Computed values

[HSEsol] Ti4AgAl5 (space group P4/mmm, tetragonal), uniaxial strain ∥ [001]: +2.4%: calculated band gap = 0.00 eV
[LAK] Sc3As2Te (space group P-3m1, trigonal): calculated band gap = 0.00 eV
[vdW-DF-cx] Fe3Zn (space group I4/mmm): calculated band gap = 0.00 eV
[hybrid DFT (HSE06)] Ba4CaTe5 (space group R-3m, rhombohedral): calculated band gap = 2.25 eV
[HSE12] TaCuGa2 (space group P4/mmm, tetragonal): calculated band gap = 0.00 eV
[HSE06+D3] O (space group P42/mnm), at 6 GPa: calculated band gap = 2.71 eV
[hybrid DFT (HSE06)] BaZnSb2 (space group I4/mmm): calculated band gap = 0.00 eV
[DFT-LDA] MgCu2SiSSe3 (space group Cm, monoclinic): calculated band gap = 0.86 eV
[DFT-LDA] TiAl3-type Pd3In (space group I4/mmm), -1.5% uniaxial strain along [100]: calculated band gap = 0.00 eV
[DFT (r2SCAN)] HfPtSi (space group P-62m, hexagonal), with the lattice vectors of TiPtSi: calculated band gap = 0.00 eV
[DFT (r2SCAN)] Hf2IrAl5 (space group C2/m, monoclinic): calculated band gap = 0.00 eV
[hybrid DFT (HSE06)] Sc2GeTe (space group P3m1, trigonal), P3m1-type order, 38% pairs of dissimilar atoms: calculated band gap = 0.00 eV
[hybrid DFT (HSE06)] YMn2B2 (space group I4/mmm, tetragonal): calculated band gap = 0.00 eV
[hybrid DFT (HSE06)] Sc3GaSe3S3 (space group R3, rhombohedral), with the lattice vectors of Sc3InSe3S3: calculated band gap = 1.68 eV
[rMS-RPBEl] ε-Ag3Sn, biaxial ε_∥ = +2%, (100) plane: calculated band gap = 0.00 eV; vs measured: unstrained Ag3Sn (Pmmn): band gap = 0 eV (a metal, no gap)
[mBEEF] Fr2CuCl5 (space group P4/mmm): calculated band gap = 0.00 eV